Simulation summary

compound & space group & functional & result & measured \\
\hline
tetragonal KAuBr$_{2}$ & I4/mcm & r2SCAN+rVV10 & calculated Kane energy parameter of the lowest vertical band-to-band transition 0.46 eV & - \\
PbSb2O6-type CaSb2O6 & P-31m & HSE06 & calculated band gap 4.89 eV & band gap 3.6 eV (layered structure) \\
trigonal Ti$_{3}$VSn$_{2}$N$_{2}$ & P3m1 & r²SCAN & magnetic moment 0.00 μ_B/atom & - \\
tetragonal KAlPo$_{2}$ & I4/mcm & r2SCAN, of the electrons alone, at long wavelengths & optical birefringence 0.381; index of refraction 2.647 & - \\